r2SCAN+rVV10 gives LiTl₃S₂ [#12] a calculated band gap energy E_g of the free-standing monolayer of 2.00 eV, a calculated minimum direct band gap of the monolayer of 2.27 eV and a calculated energy gap of an isolated layer including spin–orbit effects of 1.89 eV.
HSE06 predicts that InTeI [#14] has a calculated band gap energy E_g of the free-standing monolayer of 2.81 eV.
HSE06 predicts that FeSb2Se4 [C2/m] has a calculated band gap energy E_g of the free-standing monolayer of 1.83 eV.
HSE06 predicts that AlTe (aluminium monotelluride) [#160] has a calculated band gap energy E_g of the free-standing monolayer of 2.45 eV.